| crystal | case | functional | remark | E_ads of the molecule (negative = bound) [eV] |
|---|---|---|---|---|
| amorphous SiO2 surface with an OH density of 4.1 nm⁻² | Mo(CO)6 adsorbed, 1.45 nm² cell | HSE06-D3(BJ)//r2SCAN+rVV10 | not checked against measurements; one patch of a glass that a learned potential made; the slab has a lower form | -0.89 |
| clean (110) facet of W | HfI4 adsorbed on a full inhibitor layer of aniline (bound by aniline → C6H6N* + ½ H2; 2.0 per nm²), less one molecule per cell,, 1.48 nm² cell | rev-vdW-DF2//r2SCAN+rVV10 | not checked against measurements | -4.14 |
| clean (0001) facet of Ru | tricarbonyl(1,3-cyclohexadiene)ruthenium adsorbed on a full inhibitor layer of aniline (bound by aniline → C6H6N* + ½ H2; 1.9 per nm²), less one molecule per cell,, 1.57 nm² cell | r2SCAN+rVV10 | not checked against measurements | -4.49 |
| amorphous Si3N4 with surface densities of 4.3 NH2 and 4.3 NH per nm² | bis(ethylcyclopentadienyl)ruthenium adsorbed on a full inhibitor layer of 1,2,4-triazole (bound by triazole + NH2* → C2H2N3* + NH3; 3.4 per nm²), less one molecule per cell,, 1.16 nm² cell | ωB97M-V//r2SCAN+rVV10 | not checked against measurements; one patch of a glass that a learned potential made; the slab has a lower form | -1.32 |
| amorphous HfO2 with 6.7 OH per nm² | SiH4 adsorbed, 1.19 nm² cell | rev-vdW-DF2//r2SCAN+rVV10 | not checked against measurements; one patch of a glass that a learned potential made | -0.32 |
| amorphous Al2O3 surface with an OH density of 7.2 nm⁻² | MoO2Cl2 adsorbed on a full inhibitor layer of pivalic acid (bound by tBuCOOH + OH* → C5H9O2* + H2O; 3.6 per nm²), less one molecule per cell,, 1.11 nm² cell | rev-vdW-DF2//r2SCAN+rVV10 | not checked against measurements; one patch of a glass that a learned potential made; the slab has a lower form | -0.86 |